Calculations on a Pb substitutional on Si in BaScSi in P4/nmm (1/8 substitution) with PET-OMat-S (machine-learned potential) yield a substitution energy of 0.27 eV.
With DFT-PBEsol, we obtain for Hf<sub>2</sub>PtNiSi<sub>2</sub> in R3m an elastic Debye temperature of 346.5 K.
With DFT-PBEsol, we obtain for a (100) surface slab of SrMnRhGe<sub>2</sub> (thickness of about 8 Å, with substitution of the outermost Mn by Ti) a density of states within about 0.2 eV of the Fermi level of 0.674 states/eV per atom, a spin polarisation near the Fermi level of 13.41 % and a largest spin moment on one atom of 3.012 μB.
Calculations on beta-ditantalum nitride (10-11) (t<sub>film</sub> = 13.4 Å) with DFT-r2SCAN yield a theoretical band gap of 0.00 eV. When bulk Ta2N (hexagonal, P63/mmc) is measured, the band gap is 0 eV (metallic, no gap).
Calculations on BeZnSe<sub>2</sub> (0 1 0) in Pmn2<sub>1</sub> (t<sub>film</sub> = 7.6 Å) with DFT-PBEsol yield an electron affinity of 3.13 eV.
Calculations on Zn2VO4 in Imma with HISS yield a theoretical widest gap near the Fermi level of 3.944 eV, a theoretical gap between filled and empty levels of 3.944 eV and a largest spin moment on one atom of 0.855 μB.
With MACE-MPA-0 (machine-learned potential), we obtain for HfTa<sub>2</sub>Ge<sub>2</sub> in P4/mbm (remark: without LO-TO splitting) a top optical phonon of 218 cm-1.
Calculations on TaNb<sub>12</sub>Sb<sub>3</sub> in Pmmm with rev-vdW-DF2 (remark: doubtful: it includes the strain energy of another functional's geometry) yield an energy of formation of -0.15 eV/atom.